When Na on Mg's site next to interstitial H in MgO (Fm-3m) (charge -1, spin 1/2, about C3v symmetry, nucleus: Na with 1 H at 1.84 Å and 6 O at 2.18 to 2.30 Å, part of the defect, 1.84 Å from the atom with the most spin) is calculated with r2SCAN on HSE06 geometries (remark: this charge is never the stable one), the CQ(²³Na) is -0.96 MHz and the net unpaired spin inside the atomic Voronoi polyhedron is 0.002 electrons.
We ran r2SCAN on HSE06 geometries on Na on Zn's site next to S on O's site in wurtzite ZnO (P63mc) (charge 0, spin 1/2, about C3v symmetry, nucleus: Na with 4 O at 2.13 to 2.54 Å and 1 S at 2.60 Å, part of the defect, 2.6 Å from the atom with the most spin) (remark: this charge is never the stable one) and found that its CQ(²³Na) is 6.11 MHz and its net unpaired spin inside the atomic Voronoi polyhedron is 0.015 electrons.